First-principles data

We ran DFT (r2SCAN) on MgNaAs [#129] and found that its shear modulus is 23 GPa and its Young's modulus is 56 GPa.

When AlSbO4 [#109] is calculated with DFT (r2SCAN), the shear modulus is 131 GPa and the Young's modulus is 328 GPa.